Computed values

| compound | symmetry | system | theory | (+1/0) donor level above the valence band [eV] | (+1/0) donor level below the conduction band [eV] |
|---|---|---|---|---|---|
| ZnV2O6 | Pbcn | Cl on O's site, site 8d at 0.08 0.12 0.6 | r2SCAN with HSE06 band edges | 2.42 | 1.09 |